Computed values

ωB97X-D3(BJ) run on the gas-phase protolysis ZrCl3F + HF → ZrCl2F2 + HCl finished: interatomic distance R(Zr-F) of the newly created bond in the first product = 1.89 Å, Mayer bond order of the new Zr-F bond in the first product = 0.96, net atomic charge of Zr in the first product by Hirshfeld partitioning = 0.85 e, length of the new hydrogen–chlorine bond in the second reaction product = 1.28 Å, BO_Mayer(H–Cl) of the new bond in product 2 = 0.99